DFT results

Within DFT (PBEsol), monoclinic HfZrTiNi4As3P (No. 6) is found to have a mixing enthalpy with respect to Pm HfZrTiNi4As4 and Pm HfZrTiNi4P4 of 4.211 meV/atom.